{"formula": "HgC12N6H8Br2", "sg": "P-1, triclinic", "xc": "r2SCAN + SOC", "remark": "The undoped crystal's own electrons and holes change the coefficient by 10 μV/K or more up to 10¹⁸ per cm³ at 900 K, and the second set's often at heavier doping and lower temperature too. Those values hang on the gap, and on giving electrons and holes the same relaxation time. r2SCAN usually makes a gap too narrow. HSE06 gives these bands a gap of 2.51 eV", "intrinsic carrier concentration at 900 K [cm^-3]": 1.7e+17}
{"formula": "CaCuP", "sg": "P6_3/mmc, hexagonal", "case": "p-type carriers", "xc": "r2SCAN + SOC", "remark": "The undoped crystal's own electrons and holes change the coefficient by 10 μV/K or more up to 10¹⁹ per cm³ at 300 K, up to 10²⁰ at 600 K and up to 10²⁰ at 900 K, and the second set's often at heavier doping and lower temperature too. Those values hang on the overlap, and on giving electrons and holes the same relaxation time. r2SCAN can close a real gap. HSE06 gives these bands a gap of 0.40 eV", "thermopower S with 1e+18 carriers/cm³ at 300 K [μV K⁻¹]": 15, "thermopower S with 1e+19 carriers/cm³ at 300 K [μV K⁻¹]": 27, "thermopower S with 1e+20 carriers/cm³ at 300 K [μV K⁻¹]": 60}
{"formula": "Ba2Ca3Bi4", "sg": "P2_1/c, monoclinic", "xc": "r2SCAN + SOC", "remark": "The undoped crystal's own electrons and holes change the coefficient by 10 μV/K or more up to 10¹⁸ per cm³ at 300 K, up to 10¹⁹ at 600 K and up to 10²⁰ at 900 K, and the second set's often at heavier doping and lower temperature too. Those values hang on the gap, and on giving electrons and holes the same relaxation time. r2SCAN usually makes a gap too narrow. HSE06 gives these bands a gap of 0.31 eV", "electrical conductivity divided by relaxation time (undoped, third-best conducting axis, 300 K) [×10¹⁸ per Ω m s]": 0.020, "electrical conductivity divided by relaxation time (undoped, third-best conducting axis, 600 K) [×10¹⁸ per Ω m s]": 0.47, "electrical conductivity divided by relaxation time (undoped, third-best conducting axis, 900 K) [×10¹⁸ per Ω m s]": 1.4}
{"formula": "MgSnN2", "sg": "I-42d", "xc": "r2SCAN + SOC", "intrinsic S at 900 K [μV K⁻¹]": -605}
{"formula": "Li7TaO6", "sg": "R3", "case": "electrons", "xc": "r2SCAN + SOC", "remark": "The electrons are so heavy that they may hop rather than move in bands, which the calculation assumes", "thermopower S with 1e+18 carriers/cm³ at 600 K [μV K⁻¹]": -839, "thermopower S with 1e+19 carriers/cm³ at 600 K [μV K⁻¹]": -641, "thermopower S with 1e+20 carriers/cm³ at 600 K [μV K⁻¹]": -442, "thermopower S with 1e+21 carriers/cm³ at 600 K [μV K⁻¹]": -241}
{"formula": "Sc2Ni2Sn", "sg": "P4/mbm", "xc": "r²SCAN", "∂Pa/∂T at constant strain at 300 K [MPa/K]": 4.1, "b-axis thermal pressure coefficient at 300 K [MPa/K]": 4.1, "∂Pc/∂T at constant strain at 300 K [MPa/K]": 4.4}
{"formula": "Mg2ZnTe3", "sg": "Cc", "xc": "r2SCAN+rVV10", "constant-volume specific heat capacity at 298 K [J g⁻¹ K⁻¹]": 0.285}
{"formula": "Ga5P3Se2S", "sg": "Pmm2, orthorhombic", "case": "T = 600 K", "xc": "r²SCAN", "κph [W/(m K)]": 7.5, "isotopically pure lattice thermal conductivity [W/(m K)]": 7.7, "lattice thermal conductivity of a polycrystal with 100 nm grains [W/(m K)]": 4.4, "lattice thermal diffusivity [mm²/s]": 4.1, "CV [MJ/(m³ K)]": 1.83, "heat-capacity-weighted relative anharmonic linewidth (% of phonon frequency)": 1.8}